First-principles data

Task: estimate the r2SCAN+rVV10 result for Si(111)-(2×2) with adatoms and rest atoms and 5.9 HBr nm⁻² adsorbed on the initially clean surface (1.53 nm² supercell) (remark: a rebuilt layer, which a real surface needn't reach; this method missed its lab check on level shifts).
Answer: valence band maximum of the slab's upper half relative to vacuum -5.60 eV and lowest unoccupied state in the upper half of the slab, referenced to the vacuum level -4.33 eV